DFT results

RPBE-D3//r2SCAN+rVV10 gives ZnEt2 adsorbed on bare bixbyite Y2O3(111) (coverage 0.52 per nm², intact) (remark: not checked against measurements) an E_ads (negative for stable adsorption) of -1.37 eV.
rev-vdW-DF2 predicts that Al(acac)(CH₃)₂ on the Al/Ir-terminated IrAl(110) surface (acac: acetylacetonate) (remark: this method missed its lab check; a bond is so stretched that an adsorbate may be little more than its pieces) has an adsorption energy (negative values indicate binding) of -1.91 eV and a formation energy w.r.t. Al(s) + CH₄(g) + H₂O(g) + H₂(g) of 2.76 eV.
HSE06 gives the tungsten interstitial (Wᵢ) in polar orthorhombic hafnium oxide (Pca2₁, No. 29) (with the pure elements as reservoirs) (remark: a lower state may be missing; an unsure finite-size correction; a hybrid suits this metal reservoir poorly; not checked against measurements) a formation energy E_f of the defect with charge +6 for a Fermi level at the top of the valence band of -8.77 eV.
transition-state theory on HSE06-D3(BJ)//r2SCAN+rVV10 gives the reaction GeH3CH3(g) → GeH2CH3* + H* (dissociative adsorption) at the two atoms of one dimer (bare Si and bare Si) on clean Si(001)-(2×1) (2.36 nm² cell) (remark: r2SCAN+rVV10 missed its lab check on barriers) a log10 of the rate in s⁻¹ per unoccupied site for gas-phase reactant at 1 Torr crossing the barrier at 400 °C of 4.4, a log10 of the rate in s⁻¹ per unoccupied site for gas-phase reactant at 1 Torr crossing the barrier at 600 °C of 3.8, a log10 of the rate in s⁻¹ per unoccupied site for gas-phase reactant at 1 Torr crossing the barrier at 800 °C of 3.5, a log10 of the rate in s⁻¹ per unoccupied site for gas-phase reactant at 1 Torr crossing the barrier at 1000 °C of 3.4, a log10(k/s⁻¹) from the adsorbed state at 400 °C of 9.9 and a log10(k/s⁻¹) from the adsorbed state at 600 °C of 10.4.
PBE0-D3(BJ) on r2SCAN+rVV10 geometries gives the reaction Si-O + H2O → Si-OH + H-O of one molecule with one Si-O bond in normal-density SiO₂ continuous random network generated by bond switching (at one 1.63 Å bond picked for a low transition state, with the attacked Si bonded to 4 O, and the leaving O to 2 Si at an angle of 130° to the bond) (remark: barely checked against measurements; the glass is a bond-switching model; probably about 0.2 eV too low, to judge by coupled cluster on molecules) an energy of the transition state with respect to the separated reactants (free molecule and glass) of 0.44 eV and a reaction barrier measured from the molecule's most stable state beside the bond of 0.66 eV.
r2SCAN+rVV10 predicts that the reaction HF(g) → F(surface) + 1/2 H2(g) on initially bare Al(100), after adsorbing 3.1 F per nm² (1.27 nm² cell) (remark: this method missed its lab check; a rebuilt layer, which a real surface needn't reach) has a cumulative average reaction energy up to this coverage, starting from zero of -1.83 eV.
rev-vdW-DF2 gives the loss of one H atom from adsorbed NHN to the Mo(110) surface, leaving N₂* and H* (remark: not checked against measurements) a ΔEr (each adsorbed species calculated separately) of -0.38 eV.
a collision-limit estimate on ωB97M-V//PBE0-D3(BJ) gives the gas-phase reaction P(NEtMe)3 → P(NEtMe)2 + NEtMe (remark: not checked against measurements) a log10(k∞,max/s⁻¹) at 200 °C of -10.7, a log10(k∞,max/s⁻¹) at 300 °C of -5.1 and a log10(k∞,max/s⁻¹) at 400 °C of -1.3.
r2SCAN+rVV10 gives pseudomorphic Au on TiN(111) with a full monolayer of O on the next N sites (2 monolayers) (remark: an idealized termination) an electron work function of 5.37 eV, a nearest-neighbour distance between first-layer atoms and substrate O atoms of 2.51 angstrom, an average Bader charge of the first-layer atoms of 0.10 e, a magnitude of the Hirshfeld spin population N↑ − N↓ per atom in the top layer of 0.00 μ_B and a top-layer εd relative to EF of -3.49 eV.
HSE06 (relaxed in HSE06) gives incorporated water (one molecule, as H2O or two hydroxyls) in amorphous In-Ga-Zn-O with [In]:[Ga]:[Zn] = 1:2:1 (at a site beside a void where it rests at charge 0 as two hydroxyls, with O bonded to Ga at 1.88 Å, Ga at 1.90 Å, and O bonded to Ga at 1.98 Å, Ga at 2.00 Å) (remark: a learned potential made the glass; not checked against measurements, and a related check on crystals missed; one site in one model) a dissociation energy ΔE_diss (intact molecule → two hydroxyls) of -0.56 eV.
ωB97M-V//ωB97X-D3(BJ) predicts that gaseous V(vinyl)Cl3 (name: trichloro(vinyl)vanadium) has a V 3d character of the excess-electron orbital in the relaxed anion of 77 %, a Cl 3p character of the excess-electron orbital in the relaxed anion of 16 %, a C 2p character of the excess-electron orbital in the relaxed anion of 5 % and a r_rms of the extra electron's orbital in the relaxed anion of 1.4 angstrom.
optB88-vdW//r2SCAN+rVV10 predicts that the reaction Ru(tmm)(CO)3 → Ru(tmm)(CO)2* + CO* (Ru(tmm)(CO)3 = tricarbonyl(trimethylenemethane)ruthenium) at a full inhibitor layer of hexanethiol (bound by HexSH → C6H13S* + ½ H2; 5.6 per nm²) on bare TiN(100) (1.78 nm² cell) (remark: not checked against measurements; from a constrained structure, not a true saddle; other bonds change too) has an ETS − E(separated reactants) of 6.91 eV and an increase in TS energy caused by the inhibitor, relative to the uninhibited surface, each at its best site of 7.48 eV.